Calculated properties

Rh(111) on SnO2(100) (rutile structure); r2SCAN+rVV10 (remark: the interface didn't stay intact); interface spacing 1.32 angstrom